| crystal | case | method | remark | result |
|---|---|---|---|---|
| hcp-Ru STGB (101̄1)[12̄10] with Sc solute | one solute per 0.66 nm² of boundary area | DFT-r2SCAN | not checked against measurements | free-surface segregation energy from a substitutional site in bulk Ru (negative if bound) (solute at its most stable site on either fracture surface) -1.72 eV |
| Si at the coincidence interface of Ru(0001) with N-terminated TiN(111) | one solute atom per 1.01 nm², matched at 16:13 surface cells, rotated by 13.9°, TiN strained by 0.3% and 0.3% | DFT-r2SCAN | not checked against measurements; an idealized interface, with no sites tried inside the TiN | free-surface segregation energy from a substitutional site in bulk Ru (negative if bound) (solute on the TiN fracture surface) -1.13 eV |
| Ru(0001)/β-Si₃N₄(0001) CSL heterointerface containing Co | areal solute density 1/1.58 nm⁻², commensurate 25:3 surface cells, θ = 30°, ε(Si₃N₄) = 2.6%, 2.6% | DFT-r2SCAN | not checked against measurements; an idealized interface, with no sites tried inside the Si3N4 | free-surface segregation energy from a substitutional site in bulk Ru (negative if bound) (solute on the Ru fracture surface) -0.50 eV |
| W at the Ru(0001)/Ta-terminated WC-type TaN(0001) coincidence interface | areal solute density 1/1.01 nm⁻², commensurate 16:13 surface cells, θ = 13.9°, ε(TaN) = 2.2%, 2.2% | DFT-r2SCAN | not checked against measurements; an idealized interface, with no sites tried inside the TaN; the host has moments that may be an artifact; the conductor would break within itself first | free-surface segregation energy from a substitutional site in bulk Ru (negative if bound) (solute on the Ru fracture surface) -0.46 eV |